First-principles data

DFT (PBEsol) predicts that Li3P (space group P6/mmm, #191) has a calculated smallest direct gap of 1.462 eV.

PBE0 gives ZrSiC2 (space group P63mc) a calculated smallest direct gap of 2.287 eV.